Calculations on PbS (space group #63) (external pressure of 6 GPa) with r2SCAN+rVV10 yield a maximum first-shell Pb–neighbour separation r_max of 2.899 angstrom and a relative change in volume ΔV/V_0 of -10.22 %.